AgHg2BSe4 in No. 82
functional: PBEsol
elastic stiffness constant C44: 23.72 GPa
Hill-averaged Poisson ratio: 0.368
v_L (polycrystal): 3.452 km/s
polycrystalline shear wave velocity: 1.579 km/s
Debye temperature from elastic constants: 185.1 K

MgScPdNi in No. 216, neutral vacancy on the Mg sublattice (V(Mg)), 32-atom cell
functional: OFR2
near-Fermi-level density of states (DOS, window half-width ≈ 0.4 eV): 0.611 states/eV per atom

Cs2LiAgBrCl3 in No. 25
functional: M11
strong-absorption onset (α = 10 μm⁻¹): 9.773 eV
R at 589 nm: 4.169 %
real refractive index (589 nm): 1.513
k at 589 nm: 0.000
real refractive index (193 nm): 1.592
k at 193 nm: 0.000

ordered Ga0.25Al0.75As0.75Sb0.25 in No. 156, (11-20) surface, 8.2 Å film
functional: MS-PBEl
remark: doubtful: it includes the strain energy of another functional's geometry
surface formation energy: 0.53 J/m^2

Pb4SnSSe4 in No. 87, (100) surface, 19.1 Å film
functional: N12-SX
valence band maximum below the vacuum level: 4.54 eV

Hf4C3N in P4/mmm, (110) surface, 4.6 Å film
functional: PBEsol
surface formation energy: 2.05 J/m^2

LiRuO3 in No. 161
functional: PBEsol
near-Fermi-level density of states (DOS, window half-width ≈ 0.2 eV): 0.584 states/eV per atom
Voigt–Reuss–Hill shear modulus: 89.73 GPa
modulus of elasticity (Hill average): 227.8 GPa
elastic stiffness constant C11: 281.0 GPa
elastic stiffness constant C12: 69.23 GPa
elastic stiffness constant C13: 131.0 GPa

TaWCr4 in No. 216
functional: SCAN+rVV10
near-Fermi-level density of states (DOS, window half-width ≈ 0.4 eV): 1.129 states/eV per atom

Pt2BiTe3 in No. 164, neutral vacancy on the Te sublattice (V(Te)), 36-atom cell
functional: r²SCAN
mean radial shift ⟨Δr⟩ of the defect's first neighbours (negative if inward): 0.091 Å
maximum host-atom displacement: 0.173 Å

SrSn2Se3 in No. 164, neutral vacancy on the Se sublattice (V(Se)) (next to 6 Sn), 24-atom cell, from the pure elements
functional: r²SCAN
formation energy: 2.18 eV

MgZnGa4O8 in C2/m, neutral Mg-on-Ga antisite (4-fold site), 28-atom cell
functional: r²SCAN+D3(BJ)-ATM
total spin moment m_s of the cell: 1 Bohr magnetons
highest spin moment of any atom: 0.209 Bohr magnetons

ordered In0.5Ga0.375Al0.125Se in No. 111, neutral vacancy on the Se sublattice (V(Se)) (next to 2 Ga), 32-atom cell, from the pure elements
functional: PBEsol
formation energy: 1.95 eV

Fe6Co in No. 139
functional: PBEsol
ΔE_f: -0.01 eV per atom

ordered Hg0.125Zn0.875S in No. 156
functional: HSE06
calculated largest eigenvalue gap in the neighborhood of the Fermi level: 2.039 eV
calculated gap between the highest occupied and lowest unoccupied levels: 2.039 eV

trinickel aluminide (Ni3Al) in No. 59, (001) surface, 4.3 Å film
functional: PBEsol
work function φ: 4.89 eV

Na2SrSnCl6 in No. 146, neutral vacancy on the Na sublattice (V(Na)) (site 1 of 2), 30-atom cell
functional: HSE06
calculated largest eigenvalue gap in the neighborhood of the Fermi level: 2.924 eV
calculated gap between the highest occupied and lowest unoccupied levels: 1.049 eV
total spin moment m_s of the cell: 1 Bohr magnetons
highest spin moment of any atom: 0.308 Bohr magnetons